First-principles data

Compound & Functional & Remark & Energy relative to the zinc blende structure [meV/atom] \\
\hline
2H-zinc monoselenide & LDA (VWN) & doubtful: it includes the strain energy of another functional's geometry & 5.11 \\